Calculated properties

Task: estimate the PBEsol on HSE06 geometries result for the Ti-Al pair (Ti$_\text{Mg}$–Al$_\text{Mg}$) in MgO (charge +1, spin 1, about C2v symmetry, nucleus: Al with 6 O at 1.95 to 1.97 Å, part of the defect, 3.0 Å from the atom with the most spin) (remark: the isotropic part lacks core polarization).
Answer: ²⁷Al isotropic hyperfine coupling constant 27.4 MHz and ²⁷Al dipolar hyperfine coupling b (A$_∥$ = a$_{iso}$ + 2b) 0.61 MHz

Q: What does PBEsol on HSE06 geometries give for Al on Hf's site next to Ga on Hf's site in HfZrO4 (Pc) (polar orthorhombic phase, Hf and Zr in alternate (001) planes, charge -1, spin 1/2, about C1 symmetry, nucleus: Al with 6 O at 1.85 to 2.04 Å, part of the defect, 1.85 Å from the atom with the most spin) (remark: this charge is never the stable one; the isotropic part lacks core polarization)?
A: The ²⁷Al isotropic hyperfine coupling constant is -25.6 MHz and the ²⁷Al dipolar hyperfine coupling b (A$_∥$ = a$_{iso}$ + 2b) is 1.18 MHz.

Q: What does PBEsol on HSE06 geometries give for the vacancy-Ga pair (V$_\text{N}$–Ga$_\text{Al}$) in AlN (charge -2, spin 1/2, about Cs symmetry, nucleus: Al with 3 N at 1.99 to 2.01 Å, with the most spin) (remark: the isotropic part lacks core polarization)?
A: The ²⁷Al isotropic hyperfine coupling constant is 39.0 MHz and the ²⁷Al dipolar hyperfine coupling b (A$_∥$ = a$_{iso}$ + 2b) is 12.3 MHz.

Task: estimate the r2SCAN on HSE06 geometries result for a Ni interstitial in alpha-Al$_2$O$_3$ (R$\bar{3}$c) (charge -1, spin 1/2, about C1 symmetry, nucleus: Al with 6 O at 1.91 to 2.01 Å and 1 Ni at 2.22 Å, 2.22 Å from the atom with the most spin) (remark: this charge is never the stable one; the isotropic part lacks core polarization).
Answer: ²⁷Al isotropic hyperfine coupling constant 174 MHz and ²⁷Al dipolar hyperfine coupling b (A$_∥$ = a$_{iso}$ + 2b) 7.77 MHz

Task: estimate the r2SCAN on HSE06 geometries result for the H-Al pair (H$_\text{i}$–Al$_\text{Ti}$) in rutile TiO$_2$ (P4$_2$/mnm) (charge -1, spin 1/2, about C1 symmetry, nucleus: Al with 6 O at 1.87 to 1.97 Å, part of the defect, 3.49 Å from the atom with the most spin) (remark: the isotropic part lacks core polarization).
Answer: ²⁷Al isotropic hyperfine coupling constant 0.14 MHz and ²⁷Al dipolar hyperfine coupling b (A$_∥$ = a$_{iso}$ + 2b) 0.25 MHz

Q: What does PBEsol on HSE06 geometries give for Al on Zr's site next to F on O's site in monoclinic ZrO2 (P21/c) (charge +1, spin 1/2, on the O site with 3 Zr at a mean 2.09 Å, about C1 symmetry, nucleus: Al with 5 O at 1.85 to 1.98 Å, part of the defect, 2.93 Å from the atom with the most spin) (remark: a lower, rearranged state exists; the isotropic part lacks core polarization)?
A: The ²⁷Al isotropic hyperfine coupling constant is -3.18 MHz and the ²⁷Al dipolar hyperfine coupling b (A$_∥$ = a$_{iso}$ + 2b) is 0.42 MHz.

Q: What does DFT-HSE06 give for the Be-Al pair (Be$_\text{Ga}$–Al$_\text{Ga}$) in beta-Ga$_2$O$_3$ (C2/m) (charge +1, spin 1, on the Ga site with 4 O at a mean 1.84 Å and the Ga site with 6 O at a mean 2.00 Å, about C1 symmetry, nucleus: Al with 6 O at 1.89 to 2.00 Å, part of the defect, 4.58 Å from the atom with the most spin) (remark: the isotropic part lacks core polarization)?
A: The ²⁷Al isotropic hyperfine coupling constant is -0.17 MHz and the ²⁷Al dipolar hyperfine coupling b (A$_∥$ = a$_{iso}$ + 2b) is 0.18 MHz.

Task: estimate the PBEsol on HSE06 geometries result for the N-Al pair (N$_\text{C}$–Al$_\text{C}$) in cubic diamond (C) (charge +1, spin 1/2, about Cs symmetry, nucleus: Al with 1 N at 1.76 Å and 3 C at 1.76 to 1.80 Å, part of the defect, 1.79 Å from the atom with the most spin) (remark: probably depends on the cell's size; the isotropic part lacks core polarization).
Answer: ²⁷Al isotropic hyperfine coupling constant -10.9 MHz and ²⁷Al dipolar hyperfine coupling b (A$_∥$ = a$_{iso}$ + 2b) 16.1 MHz

Task: estimate the PBEsol on HSE06 geometries result for Al on Ge's site next to P on Ge's site in α-quartz GeO2 (P3121) (charge +1, spin 1/2, about C1 symmetry, nucleus: Al with 4 O at 1.69 to 1.85 Å, part of the defect, 1.85 Å from the atom with the most spin) (remark: HSE06, which gave the structure, may spread the hole too far; the isotropic part lacks core polarization).
Answer: ²⁷Al isotropic hyperfine coupling constant -25.4 MHz and ²⁷Al dipolar hyperfine coupling b (A$_∥$ = a$_{iso}$ + 2b) 0.37 MHz